DFT results

IrCuSn₄ (#140); r2SCAN; formation energy -0.06 eV/atom
Pt₂FeGa (#123); r2SCAN; formation energy -0.46 eV/atom
K3YAc2O6 (C2/m); r2SCAN; formation energy -2.84 eV/atom
SrMg₂Au₂Zn₂ (#166); r2SCAN; formation energy -0.50 eV/atom
Ba₂Fe₂Si₂C (#12); r2SCAN; formation energy -0.17 eV/atom
C28H14I2N4S12 (P-1); r2SCAN+rVV10; formation energy 0.22 eV/atom
Y₂CuGeBi (#194); r2SCAN; formation energy -0.89 eV/atom
KBSe₃ (#9); r2SCAN+rVV10; formation energy -0.64 eV/atom
K₂NaBiCl₆ (#14); r2SCAN+rVV10; formation energy -1.88 eV/atom
Ta14NbAl (Cmmm); r2SCAN; formation energy -0.03 eV/atom
Rb2LaOsO6 (Fm-3m); r2SCAN; formation energy -2.06 eV/atom
CrFe₄Pd (#216); r2SCAN; formation energy 0.04 eV/atom
Rb₂Tc₃Se₆ (#15); r2SCAN+rVV10; formation energy -0.88 eV/atom
ordered CaGa₀.₅Al₀.₅ (#63); r2SCAN; formation energy -0.41 eV/atom
MgWPd6 (P4/mmm); r2SCAN; formation energy -0.30 eV/atom
HfZr2Au (P4/mmm); r2SCAN; formation energy -0.33 eV/atom
MgPtZn (#63); r2SCAN; formation energy -0.65 eV/atom
ScZr₅In₃ (#193); r2SCAN; formation energy -0.35 eV/atom
LaZrPt (#129); r2SCAN; formation energy -0.91 eV/atom
Na₂PbNpF₈ (#47); r2SCAN+U; formation energy -3.31 eV/atom
SrCaGa2Sn2 (P63/mmc); r2SCAN; formation energy -0.59 eV/atom
AgIn (P21/m); r2SCAN; formation energy -0.02 eV/atom
C₁₀H₁₂I₈N₂Te (#15); r2SCAN+rVV10; formation energy -0.11 eV/atom
CrZn₂Al₈ (#12); r2SCAN; formation energy -0.02 eV/atom